Simulation summary

Q: What does B3LYP-D4/C-PCM give for the first transition state in the aqueous cleavage of the Si-N bond of Si(NH2)2(OH)-NHSiH3 (a cluster model of silicon nitride) by HF with acetic acid (3 further explicit waters, etchant at 1 mol/L, its parts already together, associative path; at this point: Si-F forms)?
A: The Si-N distance (bond to the leaving group) is 1.706 Å, the magnitude of the imaginary frequency is 128 cm-1, the Si-F distance (forming bond) is 2.419 Å and the angle between the forming bond and the bond to the leaving group is 79 degrees.

Q: What does PBEsol give for La₂Au intermetallic in Pnma (r2SCAN structure, axes b < a < c)?
A: The ballistic conductance per area (across the (001) plane) is 0.248 ×10¹⁵ S/m², the ballistic conductance per area (across the (100) plane) is 0.374 ×10¹⁵ S/m², the ballistic conductance per area (across the (010) plane) is 0.400 ×10¹⁵ S/m², the ballistic conductance per area (across the (110) plane) is 0.412 ×10¹⁵ S/m², the ballistic conductance per area (across the (101) plane) is 0.345 ×10¹⁵ S/m² and the ballistic conductance per area (across the (011) plane) is 0.382 ×10¹⁵ S/m².

Task: estimate the r²SCAN result for AuAl₂ intermetallic in Fm3̄m (fluorite-type structure, in tension along [110], other stresses relaxed).
Answer: strain energy (at 15% tensile strain) 157.6 meV/atom, strain energy (at 17.5% tensile strain) 200.0 meV/atom, strain energy (at 20% tensile strain) 242.1 meV/atom, strain energy (at 22.5% tensile strain) 283.5 meV/atom and strain energy (at 25% tensile strain) 324.1 meV/atom

Q: What does HISS give for P on O's site in MgO in Fm-3m (net spin 1 μB at charge +2 and 2 μB at charge +1) (remark: one charge is never the lowest (negative U); a lower electronic state was found; such values missed their lab check)?
A: The vertical emission energy if radiative (electron capture at charge +2) is 1.86 eV, the vertical photoionization energy (electron release from charge +1) is 7.53 eV, the vertical emission energy if radiative (hole capture at charge +1) is 0.28 eV and the vertical photoionization energy (hole release from charge +2) is 5.95 eV.

Q: What does r²SCAN+rVV10 give for acetylacetone (enol) adsorbed on fluorinated bixbyite In2O3(111), with 3.4 bridging F per nm² (coverage 0.56 per nm², intact) (remark: at best metastable, as a reacted form is lower in r2SCAN+rVV10; a bond of the surface opens)?
A: The deformation energy of the surface is 0.77 eV, the deformation energy of the adsorbate is 1.04 eV, the interaction energy of the deformed adsorbate and surface is -3.57 eV and the nonlocal dispersion term of the adsorption energy is -0.47 eV.

Q: What does r²SCAN give for an N vacancy near the interface of Si4O5N2 on Si(001) (1.9 Å into the amorphous Si4O5N2 from interface 2, at a site bonded to 3 Si, Fermi level at the VBM of Si, against N2 molecules) (remark: one site in one model; the defect moves or rebonds away from this site; not checked against measurements)?
A: The formation energy (charge +1) is 3.37 eV.

Q: What does HSE06 on r²SCAN+rVV10 geometries give for lanthanum-doped wurtzite AlN (16.7% of cation sites) (stress-free, one quasi-random Al40La8N48 cell, lowest unconstrained path found for polarization reversal in 48 formula units) (remark: not checked against measurements)?
A: The switching barrier is 40.1 meV per formula unit.

Q: What does r²SCAN ΔSCF on r²SCAN+rVV10 geometries give for a surface Ir atom (bonded to 9 Ir, and to C of the adsorbate; 1.0 Å below the adsorbate-free surface's top heavy atom) beside intact adsorbed dicobalt hexacarbonyl tert-butylacetylene on Ir(111)-(2×2)-O (θ = 1/4, fcc sites) (coverage 0.98 per nm²) (remark: its lab check passed, but had no case like this; at best metastable, as a reacted form is lower)?
A: The core-level Ir 4f7/2 binding energy (from the Fermi level, calibrated to one measured line) is 60.47 eV, the core-level Ir 4f7/2 binding-energy shift (relative to the substrate's own line) is -0.34 eV, the initial-state part of the Ir 4f7/2 shift (relative to the substrate's own line) is -0.52 eV and the final-state (screening) part of the Ir 4f7/2 shift (relative to the substrate's own line) is 0.18 eV.

Q: What does HSE06 give for a triply Ge-backbonded Ge dangling-bond defect with additional H close to where SiO₂ meets the (001) face of germanium (0.7 Å into the Ge from interface 1) (remark: one site in one model)?
A: The net spin moment (charge state 0) is 0.00 μB.

Task: estimate the r²SCAN with semicore states result for a Ga atom (bonded to 4 O at 1.80 to 1.89 Å) (the higher in coupling of 2 such) in low-density non-crystalline InGaZnO₄ (mass density 5.53 g/cm³) (defect-free, quenched sample 5) (remark: such values missed their lab check; a learned potential made the glass).
Answer: quadrupole coupling C_Q of ⁷¹Ga 26.8 MHz

Task: estimate the r²SCAN on rescaled PBEsol geometries result for a freestanding nanowire (growth direction [110], diameter 0.66 nm) of CoAl intermetallic in Pm3̄m (12 atoms per repeat, as Al6Co6) (remark: this method missed its lab check on elements' work functions).
Answer: work function 4.37 eV

Q: What does optB88-vdW//rev-vdW-DF2 give for IrH(PF3)4 adsorbed on Si-terminated IrSi(011) (axes b < a < c) precovered with 5.1 Cl per nm² (1.57 nm² cell) (remark: the same calculation in rev-vdW-DF2 missed its lab check on clean surfaces)?
A: The adsorption energy (negative if bound) is -0.61 eV.